Calculated properties

compound & space group & system & theory & volume per atom [Å³/atom] \\
\hline
Zr0.75Y0.25IrSi & Pnma & random alloy & r2SCAN & 16.5 \\